{"compound": "ZnRhF6", "space_group": "#148", "method": "PBEsol+U", "highest polar longitudinal optical phonon frequency [cm^-1]": 647}
{"compound": "BaBiO(BO3)", "space_group": "#62", "method": "DFT-r2SCAN", "highest polar longitudinal optical phonon frequency [cm^-1]": 1372}
{"compound": "Gd3(SeO3)4F", "space_group": "#186", "method": "r²SCAN and HSE06", "remark": "has imaginary modes", "highest polar longitudinal optical phonon frequency [cm^-1]": 882}
{"compound": "AgSnF6", "space_group": "P-1", "method": "PBEsol+U", "highest polar longitudinal optical phonon frequency [cm^-1]": 627}
{"compound": "KSbS2", "space_group": "#15", "method": "r²SCAN and r²SCAN+rVV10", "highest polar longitudinal optical phonon frequency [cm^-1]": 346}
{"compound": "MgV4O10", "space_group": "P-1", "method": "r²SCAN+U and HSE06", "highest polar longitudinal optical phonon frequency [cm^-1]": 1047}
{"compound": "Ba2HfSnO6", "space_group": "#225", "method": "DFT-r2SCAN", "highest polar longitudinal optical phonon frequency [cm^-1]": 698}
{"compound": "ZnC8O4F4·4H2O", "space_group": "P-1", "method": "r²SCAN and r²SCAN+rVV10", "highest polar longitudinal optical phonon frequency [cm^-1]": 3758}
{"compound": "Ca2(O2)F2", "space_group": "#12", "method": "DFT-r2SCAN", "highest polar longitudinal optical phonon frequency [cm^-1]": 506}
{"compound": "In2BP3O12", "space_group": "#176", "method": "DFT-r2SCAN", "highest polar longitudinal optical phonon frequency [cm^-1]": 1447}
{"compound": "Y2ScAlO6", "space_group": "#14", "method": "DFT-r2SCAN", "highest polar longitudinal optical phonon frequency [cm^-1]": 721}
{"compound": "YInSeS", "space_group": "#187", "method": "r²SCAN and r²SCAN+rVV10", "highest polar longitudinal optical phonon frequency [cm^-1]": 289}